Within DD-PBE0 on HSE06 geometries, Si on Hf's site next to a vacancy of O in monoclinic HfO2 (space group P21/c) (charge -1, spin 1/2, on the O site with 3 Hf at a mean 2.08 Å, about C1 symmetry, nucleus: Hf with 6 O at 2.02 to 2.20 Å, 3.42 Å from the atom with the most spin) is found to have a Voronoi spin population of the atom of 0.040 electrons.
Within RPBE//r2SCAN+rVV10, the reaction C5H5* + H* → CpH (ligand's removal by adsorbed hydrogen; following CpH → C5H5* + H*) on Rh(111) clean surface (in-plane supercell area 0.99 nm²) (remark: not checked against measurements; its electronic state is in doubt; r2SCAN+rVV10's magnetism here may be an artefact) is found to have an energy barrier of 0.86 eV, a reverse barrier from the adsorbed products of 0.31 eV and an overall energy barrier including desorption (largest rise from any state to a later one) of 1.27 eV.